DFT results

## trirutile CoTa2O6, at T = 300 K
r2SCAN+U results
phonon frequency at which cumulative κ_lat reaches 50% of the total: 72 1/cm
phonon frequency at which cumulative κ_lat reaches 90% of the total: 252 1/cm

## ZnMoN2 (P63mc, #186)
HSE06 with spin–orbit coupling results
ratio of a-axis electrical conductivity to relaxation time at room temperature without doping: 5.8e-05 ×10¹⁸ per Ω m s
ratio of a-axis electrical conductivity to relaxation time at 600 K without doping: 0.030 ×10¹⁸ per Ω m s
ratio of a-axis electrical conductivity to relaxation time at 900 K without doping: 0.31 ×10¹⁸ per Ω m s
intrinsic σ/τ along c at room temperature: 9.7e-05 ×10¹⁸ per Ω m s
intrinsic σ/τ along c at 600 K: 0.049 ×10¹⁸ per Ω m s
intrinsic σ/τ along c at 900 K: 0.51 ×10¹⁸ per Ω m s

## BaLaMgSbO6 (F-43m), holes
HSE06 with spin–orbit coupling results
thermoelectric power at 900 K and a carrier density of 1e+18 cm⁻³: 846 uV/K
thermoelectric power at 900 K and a carrier density of 1e+19 cm⁻³: 647 uV/K
thermoelectric power at 900 K and a carrier density of 1e+20 cm⁻³: 449 uV/K
thermoelectric power at 900 K and a carrier density of 1e+21 cm⁻³: 253 uV/K

## C14H26CdN2O12 (P-1, #2), n-type conduction
HSE06 with spin–orbit coupling results
remark: The electrons are so heavy that they may hop rather than move in bands, which the calculation assumes
maximum PF/τ at room temperature: 6.1 ×10¹⁰ W/(m K² s)
maximum PF/τ at 600 K: 6.4 ×10¹⁰ W/(m K² s)
maximum PF/τ at 900 K: 5.3 ×10¹⁰ W/(m K² s)

## Na2WTe4O12 (C2/c), at 300 K
r2SCAN results
median mean free path Λ of thermal energy carriers: 8.9 nm
median heat-carrier speed: 1.7 km/s
κ-weighted median phonon relaxation time: 4.5 ps

## Zn5SeS4 (P3m1, #156)
r2SCAN results
highest longitudinal-optic (LO) polar mode frequency: 340 1/cm

## KNaNdTaO5 (P4/nmm, #129)
r2SCAN results
static dielectric constant κ: 12.3

## Ca2BN2F (Pnma, #62)
r2SCAN results
1D u_rms(Ca) at 298 K: 0.089 Å
1D u_rms(B) at 298 K: 0.085 Å
1D u_rms(N) at 298 K: 0.098 Å
1D u_rms(F) at 298 K: 0.101 Å